When FrRb2Br3 in P-3m1 is calculated with GGA-PBEsol, the bulk modulus is 13 GPa. When GaPSSe₃ in P1, #1 is calculated with HSE, the calculated widest gap near the Fermi level is 2.677 eV and the calculated gap between filled and empty levels is 2.677 eV. When Zr₃TaC₂N₂ in R3̄m, #166 is calculated with r²SCAN, the density of states within about 0.2 eV of the Fermi level is 0.289 states/eV per atom. When K₂MgH₄ in I4/mmm, #139 is calculated with PBEsol+D3(BJ) (remark: doubtful: it includes the strain energy of another functional's geometry), the formation energy is -0.34 eV/atom. When the (112̄0) YIr₂O₆ surface in P3̄1m, #162 (slab thickness = 7.8 Å) is calculated with GGA-PBEsol (remark: not the ground state; doubtful: the cells may differ in a second way, such as a distortion that only some of them made, so their differences needn't come from the stated change), the magnetic moment is 0.03 μB/atom. When a neutral Nb vacancy in Sr3Nb4O12 in Im-3 (38-atom cell) is calculated with HSE, the density of states within about 0.4 eV of the Fermi level is 0.178 states/eV per atom. When TiAuAl in F-43m is calculated with HSE (remark: doubtful: it includes the strain energy of another functional's geometry), the formation energy is -0.46 eV/atom. We ran HSE on LaYCu4Si4 in Cmmm and found that its density of states within about 0.4 eV of the Fermi level is 0.201 states/eV per atom, its shear modulus (Hill average) is 78.56 GPa, its Young's modulus (Hill average) is 191.2 GPa, its highest zone-centre vibration of the computed cell is 428.7 cm⁻¹, its energy of mixing from YCu2Si2 and LaCu2Si2 in the I4/mmm structure is 10.36 meV/atom and its Poisson's ratio (Hill average) is 0.217.